First-principles data

Task: estimate the PBE0 result for the (C_O + Ge_Zr) complex in m-zirconium dioxide (remark: the host may rearrange around C_O(+4)).
Answer: binding energy (positive if they attract) (C_O(+4) + Ge_Zr(0) → C_O–Ge_Zr(+4)) 2.40 eV

Task: estimate the r²SCAN with HSE06 band edges result for a Si_N center in K₃P₆N₁₁ (P4₁32) (Wyckoff position 12d at (0.12, 0.2, 0.45), chemical potentials set by the host's decomposition phases).
Answer: formation energy with Fermi level in mid gap 4.82 eV

Task: estimate the r²SCAN result for a neutral F vacancy in AgRhF6 (P-1) (site 2i at 0.12 0.57 0.28, F-rich).
Answer: formation energy 2.70 eV

Task: estimate the RPA+ on r²SCAN's orbitals result for H diffusing interstitially in θ-aluminum oxide (q = +1) (remark: this method missed its lab check).
Answer: migration barrier (along [0 1 0]) 0.38 eV

Q: What does r²SCAN give for the BaMgInAl₂ (013) surface (Imm2) (Al-terminated, with In beneath)?
A: The work function is 3.75 eV.

Task: estimate the r²SCAN with HSE06 band edges result for Ga on Cu's site in chalcopyrite CuGaS2 (I-42d) (in the growth that favours it most).
Answer: formation energy with Fermi level at valence band top (charge +2) -0.64 eV and formation energy with Fermi level at valence band top (charge 0) 2.27 eV

Q: What does r²SCAN+rVV10 give for the (0001) surface of Y8Si3AsTe4 (R-3m) (ending in half a plane of Te over 4 Y)?
A: The work function is 4.74 eV.

Task: estimate the r²SCAN with HSE06 band edges result for an Al_Si center in K₂Ca₆Si₄O₁₅ (P2/c) (at (x, y, z) = (0.22, 0.21, 0.24), Wyckoff 4g).
Answer: emission width at 300 K (electron capture at charge 0) 0.63 eV

Q: What does r²SCAN give for a single copper impurity atom in Fe₂AlB₂ (Cmmm) (remark: it replaces Al)?
A: The heat of solution at saturation is 0.73 eV and the change of volume is -1.8 Å³ per solute atom.

Task: estimate the r²SCAN result for the CuSi₆₄ (101̄1) surface (R3̄m) (terminated by 8 Si, with 8 Si, 8 Si, 8 Si and Cu beneath).
Answer: work function 4.68 eV

Task: estimate the r²SCAN with HSE06 band edges result for a Laᵢ center in LaV₃O₉ (P2₁/m) (remark: further charges may be stable).
Answer: emission width at 300 K (hole capture at charge +2) 0.45 eV

Task: estimate the r²SCAN result for the AgMn₄O₈ (310) surface (I4/m) (O-terminated, with 2 O beneath).
Answer: surface energy 0.75 J/m2